Calculated properties

Al₃InZn₂Se₈ (C2, no. 5); r2SCAN+rVV10; theoretical E_g 2.30 eV
Na3Sn2GeP3 (P31m); HSE; theoretical minimum direct band gap 1.52 eV